Calculated properties

r2SCAN+rVV10 with HSE06 band edges run on InAs (indium arsenide), Nb-for-In substitution (NbIn), at the chemical potential limit most favorable to the defect finished: defect formation energy of the +2 charge state for EF at the valence band edge = 1.74 eV, defect formation energy of the +1 charge state for EF at the valence band edge = 1.88 eV, defect formation energy of the 0 charge state for EF at the valence band edge = 2.26 eV
r2SCAN with HSE06 band edges run on Ba2BiO4 (P1), N on O's site, site 1a at 0.66 0.68 0.86, in the growth that favours it most (remark: further charges may be stable) finished: defect formation energy of the -1 charge state for EF at the valence band edge = 4.24 eV
r2SCAN+rVV10 with HSE06 band edges run on monoclinic In3AsP2 (Cc), P vacancy (VP), under growth conditions most conducive to the defect, on the 4a site at (0.38, 0.42, 0.13) (remark: further charges may be stable) finished: defect formation energy of the +3 charge state for EF at the valence band edge = 1.43 eV, defect formation energy of the +2 charge state for EF at the valence band edge = 1.77 eV, defect formation energy of the +1 charge state for EF at the valence band edge = 1.32 eV, defect formation energy of the 0 charge state for EF at the valence band edge = 2.10 eV, defect formation energy of the -1 charge state for EF at the valence band edge = 2.79 eV, defect formation energy of the -2 charge state for EF at the valence band edge = 4.34 eV
r2SCAN+rVV10 with HSE06 band edges run on alpha-germanium telluride, Na in an interstitial position (Na_i), at the chemical potential limit most favorable to the defect finished: defect formation energy of the +1 charge state for EF at the valence band edge = 1.76 eV, defect formation energy of the 0 charge state for EF at the valence band edge = 2.49 eV